DFT results

Hf6AlGaN (P3m1), on the lattice of Hf6InGaN
functional: HISS
calculated energy gap: 0.00 eV

La2YO2 (I4/mmm, No. 139), +1.2% uniaxial strain parallel to [100]
functional: PBEsol
calculated energy gap: 0.00 eV